Calculated properties

crystal; space group; theory; result
Cm2O2Se; P-3m1; HSE06 hybrid DFT; "calculated Eg^dir 2.99 eV; calculated electronic band gap Eg with SOC included 2.76 eV"
KTl2PuBr6; P21/c, monoclinic; r2SCAN+U; "Pu-site μ_spin magnitude (incl. SOC) 4.64 Bohr magnetons; total spin magnetic moment with spin-orbit coupling 4.85 μB per formula unit"